Computed values

- Y2AsSb (R-3m), Hf_Y center, 1 in 14: PBEsol substitution energy 1.29 eV
- wurtz-stannite SnCdAg2S4, Zn_Ag center, 1 in 8: SevenNet-0 (machine-learned potential) substitution energy -1.14 eV
- Ca2GeS4 (Ama2), Sn_Ge center, 1 in 4: PBEsol substitution energy 0.27 eV
- CuSr2 (I4/mcm), Ni_Cu center, 1 in 8: PET-OMat-S (machine-learned potential) substitution energy 0.21 eV
- mercury polonide (HgPo) (P3121), Ga_Hg center, 1 in 12: optPBE-vdW (remark: doubtful: it includes the strain energy of another functional's geometry) substitution energy -0.02 eV
- CuZr2Sb3 (P-4m2), Sn substituting for Sb (8-fold site), 1 in 12: PBEsol substitution energy 0.66 eV
- GaInS3 (P61), Nb_In center, 1 in 6: PBEsol substitution energy 0.31 eV
- AuTlS2 (P4/mbm), Ga substituting for Tl, 1 in 8: revTPSS (remark: doubtful: it includes the strain energy of another functional's geometry) substitution energy 0.73 eV
- BaCuSi (P-6m2), Pd substituting for Cu, 1 in 12: LDA (remark: doubtful: it includes the strain energy of another functional's geometry) substitution energy -1.03 eV
- Bi2CuCsS4 (P21/m), Te_S center (next to 4 Bi), 1 in 16: PET-OMAD-S (machine-learned potential) substitution energy 0.63 eV
- SrMg2InSn (I4mm), Na substituting for Sr, 1 in 9: AM05 (remark: doubtful: it includes the strain energy of another functional's geometry) substitution energy 1.53 eV
- Hf3Si2 (P4/mbm), Mg_Hf center (4-fold site), 1 in 24: PET-OMAD-S (machine-learned potential) substitution energy 0.98 eV